Computed values

Cr$_{2}$NaH$_{6}$ in Fm$\bar{3}$m, cubic / DFT (r2SCAN) / magnetic moment per atom 0.00 μB per atom
NaTeO2Cl in Cmcm / r2SCAN+U / magnetic moment per atom 0.00 μB per atom
FeLa$_{2}$O$_{5}$ in P2$_{1}$/m, monoclinic / r2SCAN+U (remark: the magnetic order is undecided) / magnetic moment per atom 0.50 μB per atom
TiBaF$_{6}$ in P4$_{2}$/mcm, tetragonal / DFT (r2SCAN) / magnetic moment per atom 0.00 μB per atom
Ga$_{3}$AuBa in I4mm, tetragonal / DFT (r2SCAN) / magnetic moment per atom 0.00 μB per atom
MnFeVO6 in P21 / r2SCAN+U / magnetic moment per atom 0.00 μB per atom
TlAuI2 in P42/m / hybrid DFT (HSE06) / magnetic moment per atom 0.00 μB per atom
NaLiGeF6 in R3 / r2SCANh / magnetic moment per atom 0.00 μB per atom
spinel Mn$_{2}$CoO$_{4}$ / DFT (PBE) / magnetic moment per atom 0.71 μB per atom [measured: Mn2CoO4 (spinel): saturation moment per atom 0.014 μB (4 K)]
ScZnYO$_{4}$ in R3m, rhombohedral / hybrid DFT (HSE06) / magnetic moment per atom 0.00 μB per atom
Ti3NiSi8 in Amm2 / DFT (r2SCAN) / magnetic moment per atom 0.00 μB per atom
InHfSe3 in P-3m1 / r2SCAN+rVV10 / magnetic moment per atom 0.00 μB per atom
PtBi$_{2}$O$_{2}$Se$_{2}$ in Immm, orthorhombic / HSE06+D3 / magnetic moment per atom 0.00 μB per atom
Cu$_{2}$Ni$_{3}$Ca in P6/mmm, hexagonal / DFT (r2SCAN) (remark: the magnetic order is undecided) / magnetic moment per atom 0.10 μB per atom
Ag$_{2}$VO$_{6}$P in C2/m, monoclinic / DFT (PBE) / magnetic moment per atom 0.00 μB per atom
Fe$_{3}$ZnO$_{4}$ in P4$_{2}$/mmc, tetragonal / r2SCAN+U / magnetic moment per atom 0.00 μB per atom